Calculated properties

r2SCAN+rVV10 run on bare m-HfO2(001) with adsorbed SF6, adsorbed as the whole molecule, 0.95 per square nanometre (remark: the surface is metastable, as it has a lower form) finished: shortest F-Hf bond length between adsorbate and surface = 2.46 angstrom, largest S-F bond length change upon adsorption = 0.070 angstrom